crystal & space group & method & calculated smallest direct band-gap energy Eg,dir [eV] & calculated band gap including spin-orbit coupling [eV] \\
\hline
Mg₃WO₆ & P2₁/c, monoclinic & HSE06 & 4.68 & 4.60 \\